Calculated properties

compound; theory; bulk modulus B_0 [GPa]
γ-Be2(BO3)F; r²SCAN+rVV10; 133